Simulation summary

Compound & Symmetry & Theory & Remark & ω$_{max}$(Γ) [1/cm] \\
\hline
V(AsO$_3$)(O$_2$) & No. 9 & r²SCAN & without LO-TO splitting & 976 \\